Computed values

With rigid-ion Morse (force field), we obtain for Zr3SrBa2O9 (Cmmm, No. 65) a bulk elastic modulus of 181 GPa.
With DFT-r2SCAN, we obtain for MoN (P6_3/mmc, No. 194) (uniaxial strain ε = +2.4% along [0001]) an elastic strain energy of 11.17 meV per atom and a longitudinal stress in uniaxial tension (+) or compression (−) of 14.84 GPa.
With DFT-PBEsol, we obtain for Sc2BiNiO6 (R3) a crystal density of 6.473 g/cm³, an average nearest-neighbor distance of 2.027 angstrom, a unit-cell edge length a of 5.360 angstrom, a length of lattice vector c of 14.03 angstrom and an average of the 6 shortest interatomic distances from the Ni site of 1.975 angstrom.
With DFT-PBEsol, we obtain for Rb2AgSb (Cmcm) (+1.6% biaxial strain in the (100) plane, other dimensions held) a calculated band gap of 1.13 eV.
With DFT-PBEsol, we obtain for a sheet of Sb2OSe2 a work function Φ of 4.68 eV.
Calculations on Ni5Pd4Fe2Mn (Pmm2, No. 25) with LDA (VWN) yield a calculated band gap of 0.00 eV.
With PET-OMat-S (machine-learned potential), we obtain for Bi2Sn2Ni3 (C2/m, No. 12) (biaxially strained by -0.75% in the (001) plane) an elastic strain energy of 0.786 meV per atom and an average in-plane stress (tensile positive) of -0.866 GPa.
Calculations on Bi2Sr4PN (Amm2, No. 38) with DFT-PBEsol (remark: doubtful) yield a density of states within about 0.2 eV of the Fermi energy of 0.292 states/eV per atom.
Calculations on MgZnSe2 (P63mc) with MACE-MPA-0+D3(BJ) (machine-learned potential) yield a bulk elastic modulus of 56 GPa.
With DFT-PBEsol, we obtain for SnF2 (P4_2/mnm, No. 136) a lowest zone-center optical phonon frequency (negative if imaginary) of -142.0 cm⁻¹, an average high-frequency dielectric constant of 3.774 and a static refractive index n(0) averaged over directions of 1.943.
Calculations on perovskite MnCaO3 (Pnma, No. 62) with DFT (LDA) (remark: not the ground state) yield a net magnetic moment μ of 0.60 μB per atom.
Calculations on CSi3O8 (P3m1, No. 156) with DFT-PBEsol (remark: doubtful) yield a hole effective mass (harmonic mean over directions) of 1.335 mₑ.